| Compound | System | Theory | Remark | Result |
|---|---|---|---|---|
| GeO2 glass | reaction Ge-O + H2O → Ge-OH + H-O of one molecule with one Ge-O bond, at one 1.77 Å bond picked for a low transition state and for a low product, with the attacked Ge bonded to 4 O, and the leaving O to 2 Ge at an angle of 114° to the bond, with the molecule beside it, before it reacts | r²SCAN+rVV10 | a learned potential made the glass | interatomic distance from the attacked Ge center to the leaving-group O 1.84 Å; Ge–O distance (attacked atom to the molecule's O) 1.98 Å; separation between the incoming molecule's O and the transferred H 0.98 Å; distance between the leaving-group oxygen and the transferring hydrogen 2.25 Å |
| the gas-phase dissociative electron attachment e⁻ + HfCl3(OSiH3) → HfCl2(OSiH3)⁻ + Cl | - | B2GP-PLYP-D3(BJ)//ωB97X-D3(BJ) | not checked against measurements | thermochemical threshold at 0 K 4.14 eV |